Calculated properties

Cl6 Ge1 Mn1 Tl1 (P312) / r2SCAN+U+rVV10 / net magnetic moment 0.00 μB/atom
CaMgPt2Ga (I-4m2) / r²SCAN / field gradient Vzz (Pt) -24.5 ×10²¹ V/m² / field gradient's asymmetry (Pt) 0.47
Co1 Ir1 Mo2 (Pmm2), Mössbauer hyperfine parameters of 193Ir / r²SCAN / quadrupole splitting (Ir) -0.81 mm/s / field gradient Vzz (Ir) -4.90 ×10²¹ V/m² / field gradient's asymmetry (Ir) 0.67
Au1 F12 Na6 (P-1), Mössbauer hyperfine parameters of 197Au / r²SCAN / quadrupole splitting (Au) -0.11 mm/s / field gradient Vzz (Au) -1.01 ×10²¹ V/m² / field gradient's asymmetry (Au) 0.57
Nb2MoTe4Se2 (R3m) / HSE06 / theoretical least direct gap 0.29 eV
Cr4 Ga1 N2 Sn1 (P-6m2) / r2SCAN + SOC / magnetic anisotropy constant 0.021 MJ/m³ / magnetic anisotropy energy 0.0033 meV per magnetic atom
columbite-type ZnV2O6, substitutional Al on the Zn site, Δμ at the growth limit of lowest defect ΔHf / r2SCAN with HSE06 band edges (remark: further charges may be stable) / formation energy with Fermi level in mid gap -0.26 eV
FeCr2Se4 (C2/m) / r2SCAN shifted to the HSE06 gap / theoretical onset above band gap 0.22 eV / direct absorption at 589 nm 17 per μm / efficiency of an ideal solar cell 0.5 μm thick by direct absorption 26.1 %
Cd3 Mg1 Te4 (Amm2) / r2SCAN+rVV10 and r2SCAN / hole polaron mass 0.77 m_e
Al1 F6 Y1 (Fm-3m), substitutional Si on the Al site, Δμ at the growth limit of lowest defect ΔHf / r2SCAN with HSE06 band edges / formation energy with Fermi level at valence band top (charge +1) -5.79 eV / formation energy with Fermi level at valence band top (charge -1) 10.58 eV
As2 Ba1 Pd1 (Cmcm), conduction-band electrons / r2SCAN + SOC (remark: The undoped crystal's own electrons and holes change the coefficient by 10 μV/K or more up to 10²¹ per cm³ at 300 K, up to 10²¹ at 600 K and up to 10²¹ at 900 K, and the second set's often at heavier doping and lower temperature too. Those values, of which some even have their sign reversed, hang on the overlap, and on giving electrons and holes the same relaxation time. r2SCAN can close a real gap) / highest power factor over relaxation time (600 K) 0.58 ×10¹⁰ W/(m K² s)
LaNbO4 (I41/a), W on Nb's site / r2SCAN with HSE06 band edges / zero phonon line (hole capture at charge 0) 4.49 eV / relaxation energy (hole capture at charge 0) 1.06 eV / mean phonon energy (hole capture at charge 0) 82 meV / lower bound on the Huang Rhys factor (hole capture at charge 0) 13.0 / classical barrier to nonradiative capture (hole capture at charge 0) 2.76 eV / emission peak if radiative (hole capture at charge 0) 3.42 eV
Au1 Ga2 Ni1 Rh4 (P4/mmm) / r2SCAN + SOC / magnetic anisotropy constant -1.04 MJ/m³ / magnetic anisotropy energy -0.72 meV per magnetic atom
Au1 Ca1 La1 Te3 (Cmcm) / r2SCAN+rVV10 / field gradient Vzz (Au) 7.41 ×10²¹ V/m² / field gradient's asymmetry (Au) 0.98 / quadrupole coupling size (Au) 97.9 MHz / highest NQR line (Au) 56.2 MHz
YPtGe2 (Immm), holes / r2SCAN + SOC (remark: The undoped crystal's own electrons and holes change the coefficient by 10 μV/K or more up to 10²¹ per cm³ at 300 K, up to 10²¹ at 600 K and up to 10²¹ at 900 K, and the second set's often at heavier doping and lower temperature too. Those values hang on the overlap, and on giving electrons and holes the same relaxation time. HSE06 gives these bands no gap) / Seebeck coefficient at 900 K (doping 1e+20 per cm³) 8 μV/K
Eu1 Ir1 Si3 (I4mm) / r²SCAN / quadrupole coupling size (Ir) 162 MHz / highest NQR line (Ir) 81.0 MHz
LiMoCl6 (P1) / r2SCAN+U+rVV10 / energy above hull 8 meV/atom / density 2.83 g/cm³
Au2 La3 Mg2 Si4 (Immm) / r²SCAN / quadrupole coupling size (Au) 389 MHz / highest NQR line (Au) 198 MHz
Co1 Eu1 F6 (P-1) / HSE06 / theoretical least direct gap 4.27 eV
ZnBr2 (I41/acd), O on Br's site, site 16d at 0 0.25 0.0 / HSE06 / transition level above valence band (+1/0) 0.68 eV / transition level below conduction band (+1/0) 3.84 eV
Pb1 Pt1 Rb1 (C2/m) / r²SCAN / field gradient Vzz (Pt) 15.7 ×10²¹ V/m² / field gradient's asymmetry (Pt) 0.54
gillespite-type CaCrSi4O10, for T = 300 K / r2SCAN+U / four phonon percent of heat carrying phonons scattering 16 / tunnelling percent of conductivity 34
Ca5Si2N6 (C2/m), interstitial N / r2SCAN with HSE06 band edges (remark: further charges may be stable) / transition level above valence band (+3/+1) 0.04 eV
PaU2S6 (Immm) / r²SCAN / states at the Fermi level per eV per atom of its element (Pa 6d) 0.013 / states at the Fermi level per eV per atom of its element (Pa 5f) 0.24 / states at the Fermi level per eV per atom of its element (U 6d) 0.042 / states at the Fermi level per eV per atom of its element (U 5f) 1.19 / states at the Fermi level per eV per atom of its element (S 3p) 0.024